With PBEsol, we obtain for TaNbN2 (P-6) (-1.5% biaxial strain in the (0001) plane) a lattice strain perpendicular to the (0001) planes of 0.814 %.

With PBE, we obtain for Ta9Co2S6 (P-62m) (+0.75% biaxial strain in the (0001) plane) a lattice strain perpendicular to the (0001) planes of -0.646 %.

Calculations on Ta3Nb5N8 (P3m1) (-0.8% biaxial strain in the (0001) plane) with r²SCAN yield a lattice strain perpendicular to the (0001) planes of 0.283 %.

Calculations on LaZn5 (P6/mmm) (-2.4% biaxial strain in the (0001) plane) with PBEsol yield a lattice strain perpendicular to the (0001) planes of 1.722 %.